DFT results

We ran r2SCAN on a dilute Ni solute in CaPdIn (Pnma) (remark: it replaces Pd; with a chemical potential of -1.14 eV for the replaced atom) and found that its solution energy relative to the elemental solute is 0.15 eV. When a dilute Sc_{Nb} center in Nb2B3 (Cmcm, orthorhombic) is calculated with r2SCAN (remark: with a chemical potential of -1.39 eV for the replaced atom), the solution energy relative to the elemental solute is -2.40 eV. We ran r2SCAN on molybdenum dissolved at low concentration in hcp Al (P63/mmc, hexagonal) (remark: it replaces Al) and found that its solution energy relative to the elemental solute is -0.74 eV, its volume change of the host lattice is -5.5 Å³ per solute atom and its strongest solute–vacancy binding energy among neighboring sites is -0.17 eV. We ran r2SCAN on a dilute Al solute in rock-salt ZrN (Fm-3m) (remark: it replaces Zr; with a chemical potential of -2.72 eV for the replaced atom) and found that its solution energy relative to the elemental solute is -0.37 eV.